Computed values

* tetragonal TiSeS (P-4m2), superlattice with 2/2 periodicity: DFT-r2SCAN ρ 4.165 g/cm3, mean nearest-neighbour distance 2.448 Å, lattice parameter along the a axis 7.105 Å, cell parameter along the c axis 10.04 Å, mean bond length at the S site for 3-fold coordination 2.434 Å, mean bond length at the Se site for 3-fold coordination 2.556 Å
* rhombohedral Zr3Ta3Al2 (R32): DFT-r2SCAN ρ 9.432 g/cm3, mean nearest-neighbour distance 2.739 Å, lattice parameter along the a axis 7.552 Å, cell parameter along the c axis 9.308 Å, mean bond length at the Al site for 12-fold coordination 2.992 Å
* Ba3PtPd4Au4 (P2), 2 + 2 superlattice: DFT-r2SCAN ρ 11.68 g/cm3, mean nearest-neighbour distance 2.891 Å, lattice parameter along the a axis 9.792 Å, unit-cell edge length b 5.682 Å, cell parameter along the c axis 9.871 Å, conventional unit cell angle β 109.4 degrees
* orthorhombic LaCuHgAu (Amm2), superlattice with 1/1 periodicity: DFT-r2SCAN ρ 10.98 g/cm3, mean nearest-neighbour distance 2.858 Å, lattice parameter along the a axis 4.533 Å, unit-cell edge length b 6.768 Å, cell parameter along the c axis 11.83 Å, mean bond length at the Au site for 10-fold coordination 3.020 Å
* monoclinic SnPbO2 (P2_1/m), superlattice with 4/4 periodicity: r²SCAN+D3(BJ) ρ 7.973 g/cm3, mean nearest-neighbour distance 2.232 Å, lattice parameter along the a axis 4.909 Å, unit-cell edge length b 3.877 Å, cell parameter along the c axis 15.67 Å, conventional unit cell angle β 90.50 degrees
* cubic ReSSe (F-43m): DFT-r2SCAN ρ 8.643 g/cm3, mean nearest-neighbour distance 2.428 Å, lattice parameter along the a axis 9.704 Å, mean bond length at the Se site for 3-fold coordination 2.633 Å
* tetragonal Sc2Ir4SnGe (P4/mmm), superlattice with 1/1 periodicity: DFT-r2SCAN ρ 13.77 g/cm3, mean nearest-neighbour distance 2.734 Å, lattice parameter along the a axis 4.222 Å, cell parameter along the c axis 7.106 Å, mean bond length at the Sn site for 12-fold coordination 2.869 Å, mean bond length at the Ge site for 12-fold coordination 2.800 Å
* monoclinic Ag4Pb2Se3S3 (Cm), superlattice with 2/2 periodicity: DFT-PBEsol ρ 6.237 g/cm3, mean nearest-neighbour distance 2.528 Å, lattice parameter along the a axis 7.214 Å, unit-cell edge length b 12.61 Å, cell parameter along the c axis 13.80 Å, conventional unit cell angle β 90.17 degrees
* tetragonal Rh8CuNi (P4/mmm), superlattice with 1/1 periodicity: DFT-r2SCAN ρ 11.82 g/cm3, mean nearest-neighbour distance 2.624 Å, lattice parameter along the a axis 2.688 Å, cell parameter along the c axis 18.38 Å, mean bond length at the Ni site for 12-fold coordination 2.601 Å, mean bond length at the Cu site for 12-fold coordination 2.645 Å
* rhombohedral HfTiFe3As2 (R3m), superlattice with 1/1 periodicity: DFT-HSE06 ρ 9.737 g/cm3, mean nearest-neighbour distance 2.443 Å, lattice parameter along the a axis 4.019 Å, cell parameter along the c axis 19.89 Å, mean bond length at the Ti site for 11-fold coordination 2.589 Å, mean bond length at the Hf site for 11-fold coordination 2.703 Å
* monoclinic K2CeI5Br (Cm): DFT-r2SCAN ρ 3.905 g/cm3, mean nearest-neighbour distance 3.050 Å, lattice parameter along the a axis 14.34 Å, unit-cell edge length b 8.251 Å, cell parameter along the c axis 6.910 Å, conventional unit cell angle β 104.0 degrees
* orthorhombic ZrCu (Cmmm): DFT-PBEsol ρ 7.733 g/cm3, mean nearest-neighbour distance 2.727 Å, lattice parameter along the a axis 6.501 Å, unit-cell edge length b 6.886 Å, cell parameter along the c axis 2.970 Å, mean bond length at the Cu site for 13-fold coordination 2.931 Å; vs experiment: ZrCu (amorphous): density = 7.404 g/cm³
* monoclinic Ti4Zn2ON (C2/m), superlattice with 2/2 periodicity: DFT-r2SCAN ρ 5.807 g/cm3, mean nearest-neighbour distance 2.168 Å, lattice parameter along the a axis 16.34 Å, unit-cell edge length b 2.984 Å, cell parameter along the c axis 8.262 Å, conventional unit cell angle β 90.10 degrees
* Ti2Pd3Pt3 (R-3m), 2 + 2 superlattice: DFT-r2SCAN ρ 13.88 g/cm3, mean nearest-neighbour distance 2.739 Å, lattice parameter along the a axis 5.528 Å, cell parameter along the c axis 27.13 Å, mean bond length at the Pt site for 12-fold coordination 2.770 Å, mean bond length at the Pd site for 12-fold coordination 2.762 Å
* monoclinic Pb2Sn2TeSSe2 (Cm), superlattice with 2/2 periodicity: r²SCAN+rVV10 ρ 7.001 g/cm3, mean nearest-neighbour distance 2.775 Å, lattice parameter along the a axis 14.91 Å, unit-cell edge length b 4.268 Å, cell parameter along the c axis 15.09 Å, conventional unit cell angle β 106.7 degrees
* tetragonal CaYSeS (P4/mmm), superlattice with 1/1 periodicity: DFT-r2SCAN ρ 4.298 g/cm3, mean nearest-neighbour distance 2.846 Å, lattice parameter along the a axis 4.025 Å, cell parameter along the c axis 5.723 Å, mean bond length at the Se site for 6-fold coordination 2.851 Å, mean bond length at the S site for 6-fold coordination 2.851 Å
* tetragonal FeCoGaGe (P4/nmm), superlattice with 1/1 periodicity: DFT-PBEsol ρ 9.160 g/cm3, mean nearest-neighbour distance 2.464 Å, lattice parameter along the a axis 4.052 Å, cell parameter along the c axis 5.679 Å, mean bond length at the Co site for 8-fold coordination 2.483 Å, mean bond length at the Fe site for 8-fold coordination 2.465 Å
* Ga2AlInPAs3 (Pm), 1 + 1 superlattice: DFT-HSE06 ρ 4.748 g/cm3, mean nearest-neighbour distance 2.440 Å, lattice parameter along the a axis 5.739 Å, unit-cell edge length b 4.040 Å, cell parameter along the c axis 8.100 Å, conventional unit cell angle β 90.10 degrees
* monoclinic CaCuAuSn2 (P2/m), superlattice with 1/1 periodicity: DFT-r2SCAN ρ 7.811 g/cm3, mean nearest-neighbour distance 2.749 Å, lattice parameter along the a axis 4.983 Å, unit-cell edge length b 4.366 Å, cell parameter along the c axis 10.61 Å, conventional unit cell angle β 97.73 degrees
* orthorhombic TiVB2 (Pmc2_1), superlattice with 1/1 periodicity: DFT-r2SCAN ρ 5.105 g/cm3, mean nearest-neighbour distance 2.031 Å, lattice parameter along the a axis 2.992 Å, unit-cell edge length b 4.455 Å, cell parameter along the c axis 5.878 Å, mean bond length at the Ti site for 7-fold coordination 2.331 Å
* rhombohedral Zr3Ta3AlIr (R32), superlattice with 2/2 periodicity: DFT-r2SCAN ρ 11.48 g/cm3, mean nearest-neighbour distance 2.717 Å, lattice parameter along the a axis 7.506 Å, cell parameter along the c axis 18.42 Å, mean bond length at the Ir site for 12-fold coordination 2.943 Å, mean bond length at the Al site for 12-fold coordination 2.996 Å
* tetragonal Rh6CoNi (P4/mmm), superlattice with 1/1 periodicity: DFT-PBEsol ρ 11.85 g/cm3, mean nearest-neighbour distance 2.628 Å, lattice parameter along the a axis 5.265 Å, cell parameter along the c axis 3.717 Å, mean bond length at the Co site for 12-fold coordination 2.629 Å, mean bond length at the Ni site for 12-fold coordination 2.633 Å
* tetragonal TaTiW2 (P4/mmm), superlattice with 1/1 periodicity: DFT-r2SCAN ρ 15.06 g/cm3, mean nearest-neighbour distance 2.774 Å, lattice parameter along the a axis 4.528 Å, cell parameter along the c axis 3.207 Å, mean bond length at the Ti site for 8-fold coordination 2.774 Å, mean bond length at the Ta site for 8-fold coordination 2.774 Å
* monoclinic VWIr4 (P2/m), superlattice with 1/1 periodicity: DFT-r2SCAN ρ 19.48 g/cm3, mean nearest-neighbour distance 2.653 Å, lattice parameter along the a axis 6.516 Å, unit-cell edge length b 2.742 Å, cell parameter along the c axis 9.898 Å, conventional unit cell angle β 104.6 degrees